Calculated properties

Formula; Space group; Case; Method; Remark; Result
B4 zinc(II) oxide; -; vanadium substitutional on Zn, charge +1, spin 1, about C3v symmetry, nucleus: O with 4 Zn at 1.96 to 1.98 Å, 3.8 Å from the atom with the most spin, mean of 6 alike; HSE06; -; "isotropic ¹⁷O hyperfine constant A_iso -0.20 MHz; ¹⁷O anisotropic HFCC A_aniso (A∥ = A_iso + 2A_aniso) -0.18 MHz; ¹⁷O quadrupole coupling constant -0.13 MHz; quadrupole asymmetry parameter 0.70; atomic spin population (Voronoi partitioning) 0.000 electrons"
hafnium zirconate; Pc; F-Si pair (F_O–Si_Hf), polar orthorhombic phase, Hf and Zr in alternate (001) planes, charge 0, spin 1/2, on the O site with 2 Hf and 1 Zr at a mean 2.11 Å, about C1 symmetry, nucleus: O with 1 Si at 1.68 Å, 1 Hf at 2.17 Å and 1 Zr at 2.37 Å, 1.68 Å from the atom with the most spin; PBEsol on HSE06 geometries; this charge is never the stable one; "isotropic ¹⁷O hyperfine constant A_iso -74.3 MHz; ¹⁷O anisotropic HFCC A_aniso (A∥ = A_iso + 2A_aniso) -10.3 MHz; ¹⁷O quadrupole coupling constant -3.55 MHz; atomic spin population (Voronoi partitioning) 0.069 electrons"
α-quartz SiO2; P3221; C on Si's site next to S on O's site, charge -1, spin 1/2, about C1 symmetry, nucleus: O with 1 C at 1.36 Å and 1 Si at 1.63 Å, 1.36 Å from the atom with the most spin; r2SCAN on HSE06 geometries; "a lower, rearranged state exists; in a test radical the isotropic part was over 25% off the all-electron value"; "isotropic ¹⁷O hyperfine constant A_iso -18.7 MHz; ¹⁷O anisotropic HFCC A_aniso (A∥ = A_iso + 2A_aniso) -17.7 MHz"
tetragonal strontium titanium oxide; -; Os substitutional on Ti (Os_Ti), charge +3, spin 1/2, about C1 symmetry, nucleus: O with 1 Os at 1.82 Å, 1 Ti at 2.21 Å and 2 Sr at 2.75 to 2.80 Å, 1.82 Å from the atom with the most spin; HSE06; some of the distortion may be the host's own; "isotropic ¹⁷O hyperfine constant A_iso 2.10 MHz; ¹⁷O anisotropic HFCC A_aniso (A∥ = A_iso + 2A_aniso) -2.23 MHz; ¹⁷O quadrupole coupling constant -1.38 MHz; quadrupole asymmetry parameter 0.16; atomic spin population (Voronoi partitioning) -0.025 electrons; s-orbital spin population in the atom's PAW sphere -0.001 electrons"